Simulation summary

compound; space group; functional; result
ZnCdMg2O4; P-42m; PBEsol; "elastic tensor component C13 110.9 GPa; elastic tensor component C33 138.9 GPa; elastic tensor component C44 56.64 GPa; Hill-averaged Poisson ratio 0.371; longitudinal sound velocity v_l (polycrystalline) 5.991 km s⁻¹; polycrystalline transverse sound velocity 2.714 km s⁻¹"
Pt2NbMg; P4/mmm; PBEsol; "elastic tensor component C13 129.6 GPa; elastic tensor component C33 245.9 GPa; elastic tensor component C44 118.9 GPa; direction-averaged ω_p 5.530 eV; Drude plasma frequency for light polarized in the basal plane 5.514 eV; c-axis Drude plasma frequency 5.562 eV"